Simulation summary

Calculations on S substituting for O in tetragonal scheelite BiVO4 (I41/a) (3.12% S) with GW (G0W0 from PBE) yield a computed widest gap near the Fermi level of 3.204 eV and a computed gap between filled and empty levels of 3.204 eV.
With r²SCAN, we obtain for NbRuFePt (Pmmm) a density of states within about 0.4 eV of the Fermi level of 0.580 states/eV per atom, a spin polarisation near the Fermi level of -44.66 % and a largest spin moment on one atom of 2.927 μB.